Calculations on MgZnO2 (Pmc21) with r2SCAN meta-GGA yield a single-axis rms displacement u_rms (Mg, 0 K) of 0.050 Å, a single-axis rms displacement u_rms (Zn, 0 K) of 0.042 Å and a single-axis rms displacement u_rms (O, 0 K) of 0.054 Å.
With HSE06 + spin-orbit coupling, we obtain for negative charge carriers (e⁻) in copper cadmium gallium sulfide CuCd₂GaS₄ (Cm) a Seebeck coefficient α for a doping density of 1e+18/cm³ at 900 K of -435 uV/K, a Seebeck coefficient α for a doping density of 1e+19/cm³ at 900 K of -245 uV/K and a Seebeck coefficient α for a doping density of 1e+20/cm³ at 900 K of -98 uV/K.
With HSE06 + spin-orbit coupling, we obtain for negative charge carriers (e⁻) in orthorhombic perovskite sodium zinc fluoride a maximum power factor per unit relaxation time (PF/τ) at 300 K of 2.9 ×10¹⁰ W/(m K² s), a maximum power factor per unit relaxation time (PF/τ) at 600 K of 8.3 ×10¹⁰ W/(m K² s) and a maximum power factor per unit relaxation time (PF/τ) at 900 K of 15 ×10¹⁰ W/(m K² s).
Calculations on Hf 4f in aluminum hafnium nitride AlHf₄N₃ (P6₃/mmc) (reference: hafnium, in space group 194) with r2SCAN meta-GGA yield a BE relative to EF of 14.92 eV, a BE shift of 0.72 eV, an initial-state contribution to the core-level shift of 0.53 eV and a relaxation contribution to the binding energy shift of 0.19 eV.
Experiment gives TlBiTe2 (R-3m) a density of 8.06 g/cm³ (rhombohedral, experimental density). Calculations on thallium bismuth telluride (R-3m) with r2SCAN+rVV10 yield an E above hull of 0.0 meV/atom, a crystal binding energy relative to isolated atoms of 2.82 eV atom⁻¹, a mass per unit volume of 8.00 g/cm3 and a ΔEf with SOC of -0.262 eV atom⁻¹.
Calculations on mercuric chromate (Cmcm) (temp. 300 K) with r2SCAN meta-GGA yield a grain-interior phonon thermal conductivity parallel to a at 100 nm grain size of 1.9 W m⁻¹ K⁻¹, a lattice thermal conductivity κL of an individual 100 nm crystallite along the b axis of 1.0 W m⁻¹ K⁻¹ and an intragrain lattice thermal conductivity along c for a grain size of 100 nm of 1.2 W m⁻¹ K⁻¹.
Calculations on Zr3O3N2 (Cmcm) with r2SCAN meta-GGA yield an isotropic average of the static dielectric tensor of 18.6, an average polar optical phonon (POP) energy of 87 meV and a mean phonon energy of 47 meV.
With r2SCAN meta-GGA, we obtain for the strontium yttrium iridium oxide Sr₃YIrO₆ (R-3c) (remark: without LO-TO splitting) a highest Γ-point phonon frequency of 587 1/cm.